Calculated properties

According to r2SCAN, the (10-14) surface of La2Pd3Si (space group R-3m) (remark: perhaps lowered by a distortion) has an E<sub>surf</sub> of 0.94 J m⁻².